Computed values

Within G0W0@ωB97X-D3(BJ)//ωB97X-D3(BJ), gaseous Zr(GeH3)Cl3 (name: trichloro(germyl)zirconium) (remark: not checked against measurements) is found to have a binding energy of occupied level 7 (counted from the highest, with levels of like energy grouped) of 13.8 eV, a binding energy of occupied level 8 (counted from the highest, with levels of like energy grouped) of 18.0 eV, a binding energy of occupied level 9 (counted from the highest, with levels of like energy grouped) of 24.9 eV and a binding energy of occupied level 10 (counted from the highest, with levels of like energy grouped) of 38.6 eV.

gaseous SiF3(dmp) (name: (3-dimethylaminopropyl)trifluorosilane) was studied in G0W0@ωB97X-D3(BJ)//ωB97X-D3(BJ), where its binding energy of occupied level 7 (counted from the highest, with levels of like energy grouped) equals 13.7 eV, its binding energy of occupied level 8 (counted from the highest, with levels of like energy grouped) equals 13.9 eV, its binding energy of occupied level 9 (counted from the highest, with levels of like energy grouped) equals 14.0 eV, its binding energy of occupied level 10 (counted from the highest, with levels of like energy grouped) equals 14.7 eV, its binding energy of occupied level 11 (counted from the highest, with levels of like energy grouped) equals 15.0 eV and its binding energy of occupied level 12 (counted from the highest, with levels of like energy grouped) equals 15.1 eV.

Within G0W0@ωB97X-D3(BJ)//ωB97X-D3(BJ), gaseous AsOF3 (name: trifluorooxoarsenic) (remark: not checked against measurements) is found to have a binding energy of occupied level 7 (counted from the highest, with levels of like energy grouped) of 22.8 eV, a binding energy of occupied level 8 (counted from the highest, with levels of like energy grouped) of 31.2 eV, a binding energy of occupied level 9 (counted from the highest, with levels of like energy grouped) of 38.8 eV and a binding energy of occupied level 10 (counted from the highest, with levels of like energy grouped) of 39.9 eV.

Within G0W0@ωB97X-D3(BJ)//ωB97X-D3(BJ), gaseous Ti(MeCp)Br3 (name: tribromo(methylcyclopentadienyl)titanium) (remark: not checked against measurements) is found to have a binding energy of occupied level 7 (counted from the highest, with levels of like energy grouped) of 11.7 eV, a binding energy of occupied level 8 (counted from the highest, with levels of like energy grouped) of 13.4 eV, a binding energy of occupied level 9 (counted from the highest, with levels of like energy grouped) of 13.8 eV, a binding energy of occupied level 10 (counted from the highest, with levels of like energy grouped) of 14.1 eV, a binding energy of occupied level 11 (counted from the highest, with levels of like energy grouped) of 14.4 eV and a binding energy of occupied level 12 (counted from the highest, with levels of like energy grouped) of 14.7 eV.

gaseous Rh(Me-amd)(CO)2 (name: dicarbonyl(N,N'-dimethylacetamidinato)rhodium) was studied in G0W0@ωB97X-D3(BJ)//ωB97X-D3(BJ) (remark: not checked against measurements), where its binding energy of occupied level 7 (counted from the highest, with levels of like energy grouped) equals 11.2 eV, its binding energy of occupied level 8 (counted from the highest, with levels of like energy grouped) equals 12.0 eV, its binding energy of occupied level 9 (counted from the highest, with levels of like energy grouped) equals 13.7 eV, its binding energy of occupied level 10 (counted from the highest, with levels of like energy grouped) equals 14.2 eV, its binding energy of occupied level 11 (counted from the highest, with levels of like energy grouped) equals 14.5 eV and its binding energy of occupied level 12 (counted from the highest, with levels of like energy grouped) equals 14.9 eV.

gaseous IrO (name: iridium monoxide) was studied in G0W0@ωB97X-D3(BJ)//ωB97X-D3(BJ) (remark: not checked against measurements; a ground state's spin is unsure), where its binding energy of occupied level 7 (counted from the highest, with levels of like energy grouped) equals 14.3 eV, its binding energy of occupied level 8 (counted from the highest, with levels of like energy grouped) equals 14.7 eV, its binding energy of occupied level 9 (counted from the highest, with levels of like energy grouped) equals 27.9 eV and its binding energy of occupied level 10 (counted from the highest, with levels of like energy grouped) equals 29.5 eV.

gaseous Hf(NMe2)(OMe) (name: (dimethylamido)(methoxo)hafnium) was studied in G0W0@ωB97X-D3(BJ)//ωB97X-D3(BJ) (remark: not checked against measurements), where its binding energy of occupied level 7 (counted from the highest, with levels of like energy grouped) equals 15.1 eV, its binding energy of occupied level 8 (counted from the highest, with levels of like energy grouped) equals 15.5 eV, its binding energy of occupied level 9 (counted from the highest, with levels of like energy grouped) equals 15.5 eV, its binding energy of occupied level 10 (counted from the highest, with levels of like energy grouped) equals 15.6 eV, its binding energy of occupied level 11 (counted from the highest, with levels of like energy grouped) equals 16.1 eV and its binding energy of occupied level 12 (counted from the highest, with levels of like energy grouped) equals 20.0 eV.

Within G0W0@ωB97X-D3(BJ)//ωB97X-D3(BJ), gaseous CdMe (name: methylcadmium) (remark: not checked against measurements) is found to have a binding energy of occupied level 7 (counted from the highest, with levels of like energy grouped) of 21.6 eV.

Within G0W0@ωB97X-D3(BJ)//ωB97X-D3(BJ), gaseous SiF3(NHMe) (name: trifluoro(methylamino)silane) is found to have a binding energy of occupied level 7 (counted from the highest, with levels of like energy grouped) of 16.9 eV, a binding energy of occupied level 8 (counted from the highest, with levels of like energy grouped) of 18.1 eV and a binding energy of occupied level 9 (counted from the highest, with levels of like energy grouped) of 18.3 eV.

Within G0W0@ωB97X-D3(BJ)//ωB97X-D3(BJ), gaseous B(SH)2 (name: bis(sulfanyl)boron) (remark: not checked against measurements) is found to have a binding energy of occupied level 7 (counted from the highest, with levels of like energy grouped) of 14.1 eV, a binding energy of occupied level 8 (counted from the highest, with levels of like energy grouped) of 14.4 eV, a binding energy of occupied level 9 (counted from the highest, with levels of like energy grouped) of 16.6 eV, a binding energy of occupied level 10 (counted from the highest, with levels of like energy grouped) of 16.9 eV, a binding energy of occupied level 11 (counted from the highest, with levels of like energy grouped) of 23.0 eV and a binding energy of occupied level 12 (counted from the highest, with levels of like energy grouped) of 23.8 eV.

gaseous Ru(PhEt) (name: (ethylbenzene)ruthenium) was studied in G0W0@ωB97X-D3(BJ)//ωB97X-D3(BJ) (remark: not checked against measurements), where its binding energy of occupied level 7 (counted from the highest, with levels of like energy grouped) equals 10.0 eV, its binding energy of occupied level 8 (counted from the highest, with levels of like energy grouped) equals 10.2 eV, its binding energy of occupied level 9 (counted from the highest, with levels of like energy grouped) equals 10.4 eV, its binding energy of occupied level 10 (counted from the highest, with levels of like energy grouped) equals 11.8 eV, its binding energy of occupied level 11 (counted from the highest, with levels of like energy grouped) equals 12.0 eV and its binding energy of occupied level 12 (counted from the highest, with levels of like energy grouped) equals 12.5 eV.

Within G0W0@ωB97X-D3(BJ)//ωB97X-D3(BJ), gaseous Ta(O)H(OiPr)2 (name: hydridodiisopropoxooxotantalum) (remark: not checked against measurements) is found to have a binding energy of occupied level 7 (counted from the highest, with levels of like energy grouped) of 12.2 eV, a binding energy of occupied level 8 (counted from the highest, with levels of like energy grouped) of 13.2 eV, a binding energy of occupied level 9 (counted from the highest, with levels of like energy grouped) of 13.4 eV, a binding energy of occupied level 10 (counted from the highest, with levels of like energy grouped) of 14.1 eV, a binding energy of occupied level 11 (counted from the highest, with levels of like energy grouped) of 14.1 eV and a binding energy of occupied level 12 (counted from the highest, with levels of like energy grouped) of 15.2 eV.

gaseous Fe(acac)3 (name: tris(acetylacetonato)iron) was studied in G0W0@ωB97X-D3(BJ)//ωB97X-D3(BJ) (remark: not checked against measurements), where its binding energy of occupied level 7 (counted from the highest, with levels of like energy grouped) equals 11.8 eV, its binding energy of occupied level 8 (counted from the highest, with levels of like energy grouped) equals 11.9 eV, its binding energy of occupied level 9 (counted from the highest, with levels of like energy grouped) equals 12.2 eV, its binding energy of occupied level 10 (counted from the highest, with levels of like energy grouped) equals 12.4 eV, its binding energy of occupied level 11 (counted from the highest, with levels of like energy grouped) equals 12.5 eV and its binding energy of occupied level 12 (counted from the highest, with levels of like energy grouped) equals 12.6 eV.

Within G0W0@ωB97X-D3(BJ)//ωB97X-D3(BJ), gaseous Ni(PF3)4 (name: tetrakis(trifluorophosphine)nickel) (remark: not checked against measurements) is found to have a binding energy of occupied level 7 (counted from the highest, with levels of like energy grouped) of 17.7 eV, a binding energy of occupied level 8 (counted from the highest, with levels of like energy grouped) of 18.8 eV, a binding energy of occupied level 9 (counted from the highest, with levels of like energy grouped) of 19.5 eV, a binding energy of occupied level 10 (counted from the highest, with levels of like energy grouped) of 19.7 eV, a binding energy of occupied level 11 (counted from the highest, with levels of like energy grouped) of 22.8 eV and a binding energy of occupied level 12 (counted from the highest, with levels of like energy grouped) of 22.9 eV.

Within G0W0@ωB97X-D3(BJ)//ωB97X-D3(BJ), gaseous WFCl2 (name: dichlorofluorotungsten) (remark: not checked against measurements) is found to have a binding energy of occupied level 7 (counted from the highest, with levels of like energy grouped) of 13.6 eV, a binding energy of occupied level 8 (counted from the highest, with levels of like energy grouped) of 14.4 eV, a binding energy of occupied level 9 (counted from the highest, with levels of like energy grouped) of 15.3 eV, a binding energy of occupied level 10 (counted from the highest, with levels of like energy grouped) of 15.7 eV, a binding energy of occupied level 11 (counted from the highest, with levels of like energy grouped) of 16.0 eV and a binding energy of occupied level 12 (counted from the highest, with levels of like energy grouped) of 16.5 eV.

gaseous MoOCl(OEt) (name: chloro(ethoxo)oxomolybdenum) was studied in G0W0@ωB97X-D3(BJ)//ωB97X-D3(BJ) (remark: not checked against measurements), where its binding energy of occupied level 7 (counted from the highest, with levels of like energy grouped) equals 12.4 eV, its binding energy of occupied level 8 (counted from the highest, with levels of like energy grouped) equals 12.5 eV, its binding energy of occupied level 9 (counted from the highest, with levels of like energy grouped) equals 13.6 eV, its binding energy of occupied level 10 (counted from the highest, with levels of like energy grouped) equals 13.8 eV, its binding energy of occupied level 11 (counted from the highest, with levels of like energy grouped) equals 14.1 eV and its binding energy of occupied level 12 (counted from the highest, with levels of like energy grouped) equals 14.1 eV.